cubic ZrCdO3 by r2SCAN meta-GGA -> ΔH_f -2.4 eV/atom
CrOCl, 2D form by WC -> ΔH_f -1.7 eV/atom
NiAl2Li3O6 (C2/m, monoclinic) by MS2 (remark: doubtful: it includes the strain energy of another functional's geometry) -> ΔH_f -2.3 eV/atom
TaTiN2 (P-6) by PET-OMat-S (machine-learned potential) -> ΔH_f -1.4 eV/atom
TaBiPb2S6 (C2/m, monoclinic) by PET-OMat-S (machine-learned potential) -> ΔH_f -0.5 eV/atom
Ga4AsP3 (P-43m) by DFT (PBEsol) -> ΔH_f -0.4 eV/atom
GeC2O6 (C2, monoclinic) by vdW-DF-cx -> ΔH_f -1.2 eV/atom
Ba2TiNbO6 (P4/mmm) by DFT (PBE) (remark: doubtful: it includes the strain energy of another functional's geometry) -> ΔH_f -3.0 eV/atom
moganite (SiO2) (C2/c) by DFT (PBEsol) -> ΔH_f -2.9 eV/atom [measured: SiO2 (low quartz (α-quartz), P3121): formation enthalpy -910.9 kJ/mol (298 K)]
CoPdGeSi (Pmn21, orthorhombic) by r2SCAN meta-GGA (remark: doubtful: it includes the strain energy of another functional's geometry) -> ΔH_f -0.3 eV/atom
Mg3Zn2O5 (Immm) by DFT (PBE) -> ΔH_f -2.1 eV/atom
PbSi3Ge4 (P3m1, trigonal) by PET-OMAD-S (machine-learned potential) -> ΔH_f 0.2 eV/atom